DFT results

With r²SCAN ΔSCF, we obtain for an O atom (neighbours Ga at 1.86 Å (which has 4 O), Zn at 2.00 Å (4 O), In at 2.19 Å (5 O), In at 2.57 Å (4 O); 2.23 Å from the defect) at an O vacancy (charge 0; the missing O was bonded to 2 In and 1 Ga; nearest metals In at 1.5 Å, In at 2.0 Å, Ga at 2.1 Å, Ga at 3.2 Å and Zn at 3.4 Å) in amorphous mixed oxide of indium, gallium and zinc in the atomic proportions 2:1:2 (remark: not checked against measurements; a learned potential made the glass) a core-level O 1s binding-energy shift (relative to its element's mean in the defect-free film) of -0.04 eV.
With DFT-r2SCAN, we obtain for brittle cleavage parallel to the (10-10) crystallographic plane of Y [No. 194] (bulk interplanar distance at the cut d = 2.13 Å) (remark: not checked against measurements; a lower, probably false magnetic state was set aside) a relaxed work of separation (both faces together, in the 1×1 cell) of 2.08 J/m², a rigid work of separation (both faces together, unrelaxed) of 2.15 J/m², a peak traction (in rigid separation) of 9.05 GPa, an opening at the peak traction of 1.05 Å and a rigid work of separation per broken bond of 0.47 eV.
Calculations on an O atom (neighbours Ga at 1.80 Å (which has 4 O), Zn at 1.89 Å (4 O), Zn at 1.90 Å (4 O)) in amorphous Ga-Zn oxide (Ga:Zn = 1:5) (defect-free, quenched sample 3) with LAK ΔSCF on r²SCAN geometries (remark: not checked against measurements; a learned potential made the glass) yield a core-level O 1s binding-energy shift (relative to its element's mean in the defect-free film) of -0.14 eV.
Calculations on Rh hopping between interstitial positions in Ti2AlN [No. 194] with RPBE on r²SCAN geometries (remark: not checked against measurements) yield a migration barrier (within the (001) plane) of 0.26 eV, a upper bound on the migration barrier (in all three dimensions) of 7.82 eV and a solution energy at the highest saddle (against bulk Rh) of 0.98 eV.
Calculations on Y at the Al position complexed with a vacancy on the O sublattice in α-Al2O3 [No. 167] (q = 0) with DFT-r2SCAN (remark: the vacancy's electrons may be shared out unevenly) yield a Bader charge of O (mean over 3 atoms 2.7 Å from the defect's centre) of -1.69 e, a Bader charge of O (one atom 2.8 Å from the defect's centre) of -1.68 e, a Bader charge of O (mean over 2 atoms 3.1 Å from the defect's centre) of -1.67 e, a Bader charge of O (mean over 2 atoms 3.3 Å from the defect's centre) of -1.70 e and a Bader charge of O (one atom 4.9 Å from the defect's centre) of -1.67 e.
Calculations on the reaction N-Al(NH2)(OiPr)* + NH3 → N-Al(NH2)2* + iPrOH (co-reactant's ligand exchange; following N-H* + AlMe2(OiPr) → N-AlMe(OiPr)* + CH4 and then N-AlMe(OiPr)* + NH3 → N-Al(NH2)(OiPr)* + CH4; the grafted Al is bonded to one N and two NH2 of the surface) on β-Si3N4(0001) surface with 6.0 NH2/nm² and 6.0 NH/nm² (computational cell spanning 1.50 nm^2) with HSE06-D3(BJ)//r²SCAN+rVV10 (remark: r2SCAN+rVV10 missed its lab check on barriers) yield a transition-state energy (relative to the separated reactants) of 1.02 eV and a reverse barrier (from the adsorbed products) of 0.86 eV.
With r²SCAN with semicore states, we obtain for an O atom (bonded to 3 Ga and 1 Zn at 1.90 to 2.29 Å) in a-Ga-Zn-O (cation ratio Ga:Zn = 5:1) (no defects, quench #7) (remark: such values missed their lab check; a learned potential made the glass) a quadrupole coupling C_Q of ¹⁷O of -3.65 MHz.
With r²SCAN+rVV10, we obtain for the reaction Si-O + H2 → Si-H + H-O of one molecule with one Si-O bond in amorphous SiOₓ with x = 1.5 (modelled as Si44O66) (at one 1.62 Å bond picked as typical, with the attacked Si bonded to 3 O and 1 Si, and the leaving O to 2 Si at an angle of 148° to the bond, with the molecule beside it, before it reacts) (remark: the glass is a bond-switching model) a Bader charge of the attacked Si of 2.47 e, a Bader charge of the leaving O of -1.63 e, a Bader charge of the molecule's attacking H of 0.01 e and a Bader charge of the transferred H of -0.01 e.
Calculations on a single In adatom on monolayer 1T-PtSe2 with transition-state theory on PBEsol with r²SCAN+rVV10's prefactor (remark: the same calculation in r2SCAN+rVV10 missed its lab check on barriers) yield a rate per path of hopping in the easiest direction (25 °C) of 1.3e+09 s⁻¹, a rate per path of hopping in the easiest direction (100 °C) of 5.3e+09 s⁻¹, a rate per path of hopping in the easiest direction (250 °C) of 2.7e+10 s⁻¹ and a rate per path of hopping in the easiest direction (400 °C) of 6.7e+10 s⁻¹.
With r²SCAN with HSE06 band edges, we obtain for Pb at the Hf position in zircon-type HfSiO4 (remark: may be too deep; a charge may not be stable; such peaks were too low in GaN) an emission peak if radiative (hole capture at charge -2) of 2.73 eV.
Calculations on an ordered monolayer of the carboxylic acid C7H6O2 (R-COOH → RCOO* + H*, R = phenyl, H* on a surface anion) on unpassivated (10-10) face of wurtzite ZnO (molecular coverage 2.39 nm⁻², 2 per periodic cell) with rev-vdW-DF2 (remark: this kind of calculation missed its lab check) yield a monolayer thickness (from the uncoated surface's top atom to the molecules', not counting H) of 4.6 Å.
Calculations on the etch step Br2(g) → Br (on a further Ge) + Br (on the site's own Ge), with the surface's Ge-Ge and Ge-Ge (the named bond) parted (the first reaction of Br2 near the Ge-Ge back bond of (*Ge)2GeF2; once the site has reacted with 1 F2) on Ge(111) with every top Ge atom bearing a single F (in-plane supercell area: 1.25 nm2) with r²SCAN+rVV10 (remark: an adsorbed atom starts beneath the surface) yield a Br-Br distance at the transition state (a bond that the reaction breaks) of 2.60 Å and a lower bound on the transition state's imaginary frequency of 57 cm-1.
Calculations on a freestanding (0001)-oriented film of wurtzite GaN (P63mc, 7 cation layers thick) (2×2 cell of 35 Å², terminated by 3 OH⁻ (positive face) and 3 H⁺ (negative face), with 1 Ga replaced by In in the surface cation layer at the negative face) with one-shot HSE06 on r²SCAN+rVV10 orbitals and geometries (remark: not checked against measurements) yield a solution energy (taking up wurtzite InN and giving off wurtzite GaN) of 0.529 eV per In.
With DFT-r2SCAN, we obtain for the F interstitial in NbC [No. 225] (minimum-energy configuration, F_C plus kicked-out C, F coordination 6 Nb + 4 C, off-lattice host C) a shortest F-Nb distance of 2.30 Å, a shortest F-C distance of 2.52 Å and a distance of F from the nearest ideal C site (a vacated one) of 0.35 Å.
Calculations on SiH3N(CH3)2(g) + CH3SH(g) → SiH2(N(CH3)2)(SCH3)(g) + H2(g) with PBE0-D3(BJ)//ωB97X-D3(BJ) yield a reaction enthalpy at 298 K of -60.1 kJ/mol.
Calculations on an O atom (bonded to 3 Ga; 3.02 Å from the defect) at an O vacancy holding two H (charge 0; as two H on metals; the missing O was bonded to 1 In, 1 Ga and 1 Zn; nearest metals Ga at 1.7 Å, Zn at 2.1 Å, In at 2.3 Å, Ga at 3.3 Å and Ga at 3.7 Å) in amorphous mixed oxide of indium, gallium and zinc in the atomic proportions 1:4:1 with DFT-r2SCAN (remark: such values missed their lab check; a learned potential made the glass) yield a quadrupole coupling C_Q of ¹⁷O of 4.76 MHz and a field-gradient asymmetry η of 0.34.